{"compound": "Rb₂HfBr₄I₂", "space_group": "C2/m, no. 12", "system": "ε = +2.4% along [010], all other strain components zero", "method": "LDA", "calculated E_gap [eV]": 2.66}
{"compound": "LaY₂NC₂", "space_group": "P3̄m1, no. 164", "system": "(0001) plane strained biaxially by +1%", "method": "PET-OMAD-S (machine-learned potential)", "total energy per atom referenced to zero strain [meV per atom]": 2.729, "average in-plane normal stress (+ tensile, − compressive) [GPa]": 2.647}
{"compound": "Zr₃S₅Te", "space_group": "P3m1, no. 156", "method": "MN12-SX", "calculated E_gap [eV]": 0.00}
{"compound": "Al₄SbAsBi₂", "space_group": "I4̄, no. 82", "method": "r²SCAN", "calculated Eg (direct) [eV]": 0.914}
{"compound": "Ag₂GaBO₄", "space_group": "I4̄, no. 82", "system": "(001) plane strained biaxially by +1.5%", "method": "HSE06", "calculated Eg (direct) [eV]": 2.422, "total energy per atom referenced to zero strain [meV per atom]": 1.899, "average in-plane normal stress (+ tensile, − compressive) [GPa]": 1.751}
{"compound": "La-Mg-Ag compound LaMgAg", "space_group": "I4/mmm, no. 139", "method": "HSEsol", "DOS near EF (about ±0.2 eV) [states/eV per atom]": 0.756}
{"compound": "CaHfP (calcium hafnium phosphide)", "space_group": "P4/nmm, no. 129", "method": "r2SCAN+rVV10", "V/N [A^3/atom]": 21.4}
{"compound": "Hf-Zr-Rh compound HfZrRh₄", "space_group": "F4̄3m, no. 216", "method": "LDA", "DOS near EF (about ±0.2 eV) [states/eV per atom]": 0.994}